Computed values

| Compound | System | Method | Remark | Harm. freq. [cm^-1] | ω_harm (D in place of H) [cm^-1] |
|---|---|---|---|---|---|
| α-cristobalite SiO2(101) with 4.9 single silanols per nm² | band of the skeletal bend at O bonded to C and Ru (mixed with the skeletal bend at Ru bonded to four O; one mode per cell) at the reacting site after the step O-Ru(C5H5)* + HCOOH → O-Ru(O2CH)* + CpH (earlier: RuCp2 binds at O-H and loses Cp as CpH), 1.6 nm² cell | r2SCAN+rVV10 | such values missed their lab check in r2SCAN+rVV10; the product may have lower forms | 802 | 793 |